Calculated properties

## Sr3ZrHf2O9 (P4/mmm), under biaxial strain of -1.5% in the (001) plane
PET-MAD-S 1.6 (machine-learned potential) results
energy relative to the unstrained cell: 8.209 meV/atom
mean in-plane stress, positive in tension: -6.422 GPa